According to RPBE on r2SCAN geometries, Co diffusion by exchange with a vacancy in titanium mononitride in Fm-3m (on the Ti sublattice, in a pair with one Ti vacancy) (remark: the same calculation in r2SCAN missed its lab check) has a diffusion activation energy at constant vacancy concentration of 2.72 eV.